DFT results

2×1 reconstruction of Si(100) saturated with one Cl per dimer atom, compared against amorphous SiO₂ carrying 4.1 OH per nm², initial uptake of Si2H6 with no inhibitor, gas-phase precursor at a pressure of 10 Pa by transition-state theory on optB88-vdW//r²SCAN+rVV10 (no better than guessing on published processes) (remark: r2SCAN+rVV10 missed its lab check on sticking probabilities; first steps on ideal surfaces, not a film's selectivity; one patch of a glass that a learned potential made; the limits are for a further step that takes 1 s or no time; the slab has a lower form; this approach missed its lab check on selectivity; uptake on Cl-terminated Si is rough) → lower limit on log10 of the uptake rate on Cl-terminated Si normalized to that on SiO₂ at 400 °C -8.3, lower limit on log10 of the uptake rate on Cl-terminated Si normalized to that on SiO₂ at 500 °C -7.0, lower limit on log10 of the uptake rate on Cl-terminated Si normalized to that on SiO₂ at 600 °C -6.1, high end of the range of log10(rate of uptake on Si with Cl termination / rate on SiO₂) at 400 °C -2.0, high end of the range of log10(rate of uptake on Si with Cl termination / rate on SiO₂) at 500 °C -1.6, high end of the range of log10(rate of uptake on Si with Cl termination / rate on SiO₂) at 600 °C -1.3